{"formula": "Nb2Ru3Sn2", "sg": "R3m", "xc": "DFT-r2SCAN", "average volume per atom [Å^3/atom]": 17.5}